Computed values

wurtzite-phase ZnO(0001) hydroxylated to a coverage of 5.6 bridge-bonded OH per nm², reaction Ru(EtCp)2 → Ru(EtCp)* + EtCp* (Ru(EtCp)2 = bis(ethylcyclopentadienyl)ruthenium) at a full inhibitor layer of aniline (bound by aniline + OH* → C6H6N* + H2O; 4.9 per nm²), lateral cell area 1.44 nm², under 10 Pa of gas / transition-state theory on r2SCAN+rVV10 (remark: not checked against measurements; from a constrained structure, not a true saddle; the final products' energy is unknown; the polar slab has an unscreened field; with estimated vibrations) / log10(r_net / s⁻¹) per site at 150 °C, competing reactions neglected -106.4 / log10(r_net / s⁻¹) per site at 250 °C, competing reactions neglected -86.2 / log10(r_net / s⁻¹) per site at 350 °C, competing reactions neglected -72.5
clean copper (111) surface, reaction Ta(NtBu)(NMe2)3 → C10H26N4Ta* + H* (by C-H scission; Ta(NtBu)(NMe2)3 = (tert-butylimido)tris(dimethylamido)tantalum) at a full inhibitor layer of aniline (bound by aniline → C6H6N* + ½ H2; 5.4 per nm²), less one molecule per cell,, lateral cell area 1.48 nm², under 10 Pa of gas / transition-state theory on rev-vdW-DF2//r2SCAN+rVV10 (remark: not checked against measurements; a product has no bond to the surface, and might desorb; assumes that the H is carried off; with estimated vibrations) / log10(r_net / s⁻¹) per site at 150 °C, competing reactions neglected -21.3 / log10(r_net / s⁻¹) per site at 250 °C, competing reactions neglected -18.2 / log10(r_net / s⁻¹) per site at 350 °C, competing reactions neglected -16.0
hexagonal-phase La2O3(0001) hydroxylated to 10.0 OH groups/nm², tetrakis(dimethylamido)hafnium adsorbed, lateral cell area 1.20 nm², under 10 Pa of gas / transition-state theory on ωB97M-V//r2SCAN+rVV10 (remark: not checked against measurements; includes a rearrangement of the surface; the slab has a lower form; the surface has many forms, and lower ones may exist) / log₁₀ of the equilibrium fractional surface coverage of the undissociated molecule at 250 °C, reactions excluded -0.9
bare Ru(0001), reaction [C6H9]* + RuO4 → [C6H9]O2RuO2* at a full inhibitor layer of 1-hexyne (bound by BuCCH → C6H9* + ½ H2; 6.3 per nm²), less one molecule per cell,, 1.57 nm² cell, gas at 10 Pa / transition-state theory on rev-vdW-DF2//r2SCAN+rVV10 (remark: not checked against measurements; from a constrained structure, not a true saddle; the adsorbed precursor is ionized, so this holds only at about one per cell; the rate leaves out the wait in a deeper state, so may be far too fast; the top may be a constrained point on the way into the layer; with estimated vibrations) / log10(r_net / s⁻¹) per site at 150 °C, competing reactions neglected 3.4 / log10(r_net / s⁻¹) per site at 250 °C, competing reactions neglected 2.9 / log10(r_net / s⁻¹) per site at 350 °C, competing reactions neglected 1.7
amorphous SiO2 with 4.1 OH/nm², reaction Ru(tmm)(CO)3 → Ru(tmm)(CO)2* + CO (Ru(tmm)(CO)3 = tricarbonyl(trimethylenemethane)ruthenium) at a full inhibitor layer of 1,3-diisopropylimidazol-2-ylidene (bound by IiPr + H* → C9H17N2*; 0.7 per nm²), lateral cell area 1.45 nm², under 10 Pa of gas / transition-state theory on rev-vdW-DF2//r2SCAN+rVV10 (remark: not checked against measurements; an unconfirmed saddle; one patch of a glass that a learned potential made; the slab has a lower form; with estimated vibrations) / common logarithm of the forward reaction rate coefficient (per second, from the adsorbed state) at 250 °C -4.2
clean tungsten (110) surface, pentakis(dimethylamido)tantalum adsorbed on a full inhibitor layer of aniline (bound by aniline → C6H6N* + ½ H2; 2.7 per nm²), cell footprint 1.48 nm² / r2SCAN+rVV10 / shortest H–C distance between the molecule and an inhibitor (H in the molecule, C in the inhibitor) 2.64 Å / height of the precursor Ta atom above the topmost heavy atom of the undisturbed layer 1.9 Å / net Bader charge on the adsorbed molecule -0.01 e
Si0.5Ge0.5(100)-(2×1), with one Cl on each dimer atom, reaction SiCl4 → SiCl3* + Cl* (opening one of the surface's Si-Ge bonds), 1.22 nm² cell, gas at 10 Pa / transition-state theory on optB88-vdW//r2SCAN+rVV10 (remark: r2SCAN+rVV10 missed its lab check on sticking probabilities; one random arrangement of the alloy) / Arrhenius activation energy of the reaction from the adsorbed state at 250 °C 2.79 eV / common logarithm of the forward reaction rate coefficient (per second, from the adsorbed state) at 250 °C -14.7 / log10(k_−1/s⁻¹) for the reverse step at 250 °C 0.9 / log10 of the forward rate per site in s⁻¹ at 250 °C, ignoring the reverse reaction -23.4
amorphous HfO2 with 6.7 OH per nm², reaction [C3H7O]* + Hf(NMe2)4 → NMe2* + [C3H7O]Hf(NMe2)3 (Hf(NMe2)4 = tetrakis(dimethylamido)hafnium) at a full inhibitor layer of isopropanol (bound by iPrOH + OH* → C3H7O* + H2O; 5.0 per nm²), less one molecule per cell,, 1.19 nm² cell, gas at 10 Pa / transition-state theory on optB88-vdW//r2SCAN+rVV10 (remark: not checked against measurements; an unconfirmed saddle; one patch of a glass that a learned potential made; with estimated vibrations) / log10(r_net / s⁻¹) per site at 150 °C, competing reactions neglected -33.9 / log10(r_net / s⁻¹) per site at 250 °C, competing reactions neglected -28.9 / log10(r_net / s⁻¹) per site at 350 °C, competing reactions neglected -25.5
amorphous Si3N4 with surface densities of 4.3 NH2 and 4.3 NH per nm², reaction N-H* + Ru(EtCp)2 → N-Ru(EtCp)* + EtCpH (Ru(EtCp)2 = bis(ethylcyclopentadienyl)ruthenium) at a full inhibitor layer of pinacolborane (bound by HBpin + H* → BC6H12O2* + H2; 1.7 per nm²), lateral cell area 1.16 nm², under 10 Pa of gas / transition-state theory on HSE06-D3(BJ)//r2SCAN+rVV10 (remark: not checked against measurements; its edge-sharing tetrahedra may be unusually reactive; one patch of a glass that a learned potential made; the slab has a lower form; with estimated vibrations) / log10(r_net / s⁻¹) per site at 150 °C, competing reactions neglected -27.3 / log10(r_net / s⁻¹) per site at 250 °C, competing reactions neglected -21.4 / log10(r_net / s⁻¹) per site at 350 °C, competing reactions neglected -17.8
TiN(111), with a full layer of O in the places of the next N, and H on one O in three, carrying the product of O-H* + RuCpEt(CO)2 → O-RuEt(CO)2* + CpH, reaction RuEt(CO)2* + H2 → RuH(CO)2* + C2H6, 0.93 nm² cell, gas at 10 Pa / transition-state theory on optB88-vdW//r2SCAN+rVV10 (remark: not checked against measurements; a higher saddle may lie on the way; the precursor's own reaction is doubtful) / log10(r_net / s⁻¹) per site at 150 °C, competing reactions neglected -12.5 / log10(r_net / s⁻¹) per site at 250 °C, competing reactions neglected -9.6 / log10(r_net / s⁻¹) per site at 350 °C, competing reactions neglected -7.6 / log10(r_net / s⁻¹) per site at 450 °C, competing reactions neglected -6.2
(110) face of molybdenum with a half monolayer of atomic oxygen adsorbed in threefold hollow positions (2×1 periodicity), reaction Ru(EtCp)2 → C14H17Ru* + H* (by C-H scission, on the surface's metal atoms; Ru(EtCp)2 = bis(ethylcyclopentadienyl)ruthenium), lateral cell area 1.12 nm², under 10 Pa of gas / transition-state theory on r2SCAN+rVV10 (remark: this method missed its lab check on sticking probabilities) / Arrhenius activation energy of the reaction from the adsorbed state at 250 °C 0.58 eV / log10 of the pre-exponential factor for the reaction from the adsorbed state in s⁻¹ at 250 °C 12.6 / common logarithm of the forward reaction rate coefficient (per second, from the adsorbed state) at 250 °C 7.1 / log10(k_−1/s⁻¹) for the reverse step at 250 °C 4.9 / base-10 logarithm of the reactive sticking coefficient, 250 °C -0.4
H-passivated 4H-SiC(0001) with one H atom per top-layer Si, (1-ethyl-1,4-cyclohexadiene)(ethylbenzene)ruthenium adsorbed, cell footprint 0.98 nm² / rev-vdW-DF2//r2SCAN+rVV10 (remark: not checked against measurements; crowded by its periodic images; on the hexagonally stacked one of this polytype's two terraces) / E_ads of the molecule (negative = bound) -0.71 eV
wurtzite CoO(0001) with 5.7 bridging OH per nm² (a model of native cobalt oxide), reaction [C4H9O3P]H* + HfCl4 → [C4H9O3P]HfCl3* + HCl at a full inhibitor layer of butylphosphonic acid (bound by BuPO3H2 → PC4H10O3* + H*; 2.8 per nm²), cell footprint 1.40 nm² / r2SCAN+rVV10 / Bader charge on the reacting H atom in the transition state 0.51 e / Bader charge on the reacting Hf atom in the transition state 2.59 e / Bader charge on the reacting Cl atom in the transition state -0.60 e
amorphous WO3 with 4.1 OH/nm² (model of the native oxide on W), reaction O-H* + MoCl5 → O-MoCl4* + HCl at a full inhibitor layer of 3-hexyne (bound by hexyne + H* → C6H11*; 2.7 per nm²), less one molecule per cell,, lateral cell area 1.46 nm², under 10 Pa of gas / transition-state theory on HSE06-D3(BJ)//r2SCAN+rVV10 (remark: not checked against measurements; from a constrained structure, not a true saddle; one patch of a glass that a learned potential made; the products lie above the transition state; with estimated vibrations) / log10(r_net / s⁻¹) per site at 250 °C, competing reactions neglected -1.1 / log10(r_net / s⁻¹) per site at 400 °C, competing reactions neglected -0.9 / log10(r_net / s⁻¹) per site at 550 °C, competing reactions neglected -0.8
amorphous Al2O3 with 7.2 OH/nm², reaction O-H* + Ru(C6H6)(chd) → O-Ru(C6H6)(chd·H)* (Ru(C6H6)(chd) = (benzene)(1,3-cyclohexadiene)ruthenium), lateral cell area 1.11 nm², under 10 Pa of gas / transition-state theory on r2SCAN+rVV10 (remark: this method missed its lab check on sticking probabilities; a lower path may exist; includes a surface proton's move; one patch of a glass that a learned potential made; other bonds change too; the product can fall back, so it assumes a further step that takes 1 s; the slab has a lower form) / log10(r_net / s⁻¹) per site at 150 °C, competing reactions neglected -3.1 / log10(r_net / s⁻¹) per site at 250 °C, competing reactions neglected -5.5 / log10(r_net / s⁻¹) per site at 350 °C, competing reactions neglected -7.1 / log10(r_net / s⁻¹) per site at 450 °C, competing reactions neglected -8.2
H-terminated Ge(100)-(2×1), one H per surface dimer atom, bis(ethylcyclopentadienyl)ruthenium adsorbed, cell footprint 1.28 nm² / ωB97M-V//r2SCAN+rVV10 (remark: not checked against measurements) / E_ads of the molecule (negative = bound) -0.80 eV